First-principles data

Crystal	Symmetry	Functional	Bulk elastic modulus [GPa]
Mg4HgS5	R3m	r²SCAN	59
orthorhombic perovskite GdGaO3	-	r²SCAN	196
blue gold (AuIn2)	-	r²SCAN	68
SbP3O9	Cc	r²SCAN	44
Ba2Sc2O5	Pbam	r²SCAN	108
C4H2ON3ClF6	P-1	r2SCAN+D4	11
Li2Cu2ZrSe4	I-42m	r²SCAN	32
Bi2FeO6	C2/c	r²SCAN	63
MgMoN2	P63/mmc	r²SCAN	264
C6H6O8N4	P-1	r2SCAN+rVV10	18
Rb2Se2O5	P1	r²SCAN	11
Th2TcAl3	P63/mmc	r²SCAN	107